Simulation summary

Calculations on potassium indium oxide (KInO₂) (#166) (temperature: 600, bands: hse06, doping: 21) with Boltzmann transport with scattering in proportion to the density of states (r2SCAN's bands fitted to HSE06's, with spin-orbit coupling) yield a S (p-type, 10²¹ cm⁻³, 600 K, 1/τ ∝ DOS) of 239 μV/K.
Calculations on sodium arsenide (Na₃As) (#225) (temperature: 600, bands: hse06, doping: 21) with Boltzmann transport with scattering in proportion to the density of states (r2SCAN's bands fitted to HSE06's, without spin-orbit coupling) yield a S (p-type, 10²¹ cm⁻³, 600 K, 1/τ ∝ DOS) of 134 μV/K.